Computed values

| compound | space group | system | method | remark | result |
|---|---|---|---|---|---|
| Se₅V₃ | C2/m | - | r²SCAN+rVV10 | - | computed band-gap energy 0.00 eV |
| CuO₅SbZr | R3m | - | r²SCAN+rVV10 | - | enthalpy of formation -1.88 eV atom⁻¹ |
| Cu₄NiP₃ | Cc | NM calculation | r²SCAN+rVV10 | - | atomic volume 13.3 Å³ per atom |
| Be₁₆CoFe₃Si₄ | P4̄3m | - | r2SCAN | - | bulk modulus B0 180 GPa |
| Ga2AlSbTe6 | P-1 | - | r²SCAN+rVV10 | - | computed min. direct gap 0.43 eV |
| N₅Sc₄Y | P4/nmm | - | r2SCAN | - | magnetic moment per atom 0.00 μB/atom |
| W2Al4Si | C2/m | - | r2SCAN | - | calculated density 8.16 g/cm3; energy above the lowest-energy combination of other phases 26 meV/atom; E_coh per atom 5.19 eV atom⁻¹ |
| In₂Se₅Tl₄(221) | P4₁32 | - | r²SCAN+rVV10 | perhaps lowered by a distortion | specific surface energy 0.22 J/m² |
| N₅Na₃Si₃ | P1̄ | - | HSE06 | - | computed min. direct gap 4.61 eV; calculated density 2.84 g/cm3; energy above the lowest-energy combination of other phases 58 meV/atom |
| Ge₂Sb | R3̄m | - | r2SCAN | - | atomic volume 28.2 Å³ per atom |
| Ba₂FeMnO₁₂Sr₂TaW | R3 | - | HSE06 | - | computed min. direct gap 2.17 eV |
| CdO₄Zn₃ | I4̄2m | - | AFQMC on cohesion (with the RPA's size correction) | - | cohesive energy from auxiliary-field quantum Monte Carlo 3.59 eV atom⁻¹; relative correlation contribution to the cohesive energy 43 % |